formula & space group & system & functional & result \\
\hline
cubic MnCu3Te4 & #215 & - & DFT-LDA & electronic DOS in a window of about ±0.2 eV centered on the Fermi energy 0.393 states/eV per atom; spin polarization ratio near the Fermi energy 70.75 %; VRH shear modulus G 16.84 GPa; VRH-averaged elastic modulus E 43.66 GPa; largest local magnetic moment (spin contribution) 2.551 μB; magnetocrystalline anisotropy energy E_MCA (positive favors an easy axis) 0.000 meV/atom \\
monoclinic Na3BiSe4 & #12 & on the lattice of Ag3BiSe4 & DFT-LDA & electronic DOS in a window of about ±0.2 eV centered on the Fermi energy 0.910 states/eV per atom \\
rhombohedral InB4N2As3 & #160 & - & rev-vdW-DF2 & electronic DOS in a window of about ±0.2 eV centered on the Fermi energy 0.132 states/eV per atom \\
rhombohedral Pt2Cu2Al & #166 & - & WC & electronic DOS in a window of about ±0.2 eV centered on the Fermi energy 0.577 states/eV per atom \\